MoCr2C [Cmcm, #63], +0.75% axial strain in the [100] direction / r2SCAN / longest distance from Mo to its first shell of neighbours: 2.952 Å / mean transverse strain: -0.254 %
Cs4Sn2Cl4IBr3 [Amm2] / MACE-MPA-0 (machine-learned potential) / formation energy: -1.61 eV per atom
CoPd5 [R32, #155], external pressure of 12 GPa / MS-PBEl / density of states within about 0.2 eV of the Fermi level: 1.173 states/eV per atom / spin polarisation near the Fermi level: -70.83 % / largest spin moment on one atom: 2.299 μB
LaY2ScP4 [Imma, #74], (001) biaxial strain, ε = -0.75% / r2SCAN / energy relative to the unstrained cell: 1.474 meV/atom / mean in-plane stress, positive in tension: -1.324 GPa
Ga2AlNAs2 [P3m1] / LDA / density of states within about 0.4 eV of the Fermi level: 0.097 states/eV per atom
Al3B3N3SbP2 [P31m] / HSE06 / lattice constant a: 5.583 Å / lattice constant c: 5.445 Å / density: 3.830 g/cm³ / mean distance to the nearest neighbour: 1.794 Å / shortest distance from B to its first shell of neighbours: 1.597 Å / longest distance from B to its first shell of neighbours: 1.597 Å
HfPd [P4/nmm], -3% biaxial strain in the (110) plane / r2SCAN / lattice constant a: 3.390 Å / lattice constant c: 6.090 Å / density: 13.54 g/cm³ / mean distance to the nearest neighbour: 2.669 Å / shortest distance from Hf to its first shell of neighbours: 2.669 Å / longest distance from Hf to its first shell of neighbours: 3.390 Å
SrY2Te4 [P2/m, #10] / PBEsol / bulk modulus: 33 GPa
OsAl2B2 [P4/mbm] / PBEsol / volume: 10.4 Å³ per atom
CaPdCuGa2 [I-4m2, #119], external pressure of 5 GPa / PBEsol / density of states within about 0.2 eV of the Fermi level: 0.496 states/eV per atom
CaPb2Hf3O9 [Cmmm], at 3 GPa / PET-OMat-S (machine-learned potential) / volume: 13.9 Å³ per atom
W3Pb [Pm-3n, #223], (111) biaxial strain, ε = +1.5% / r2SCAN / reflectance at 589 nm: 54.95 % / refractive index at 589 nm: 4.577 / refractive index at 193 nm: 1.908 / extinction coefficient at 193 nm: 2.337
Zr2InGe [P4/mmm, #123] / r2SCAN / formation energy: -0.51 eV per atom
Au3Ni4In2 [C2/m, #12], (001) biaxial strain, ε = -1% / r2SCAN / density of states within about 0.2 eV of the Fermi level: 0.457 states/eV per atom / energy relative to the unstrained cell: 2.128 meV/atom / mean in-plane stress, positive in tension: -2.404 GPa
NiAgGe2 [P21/m, #11] / HSE06 / density of states within about 0.2 eV of the Fermi level: 0.246 states/eV per atom
RuCoPbO6 [P312] / PBEsol / formation energy: -1.08 eV per atom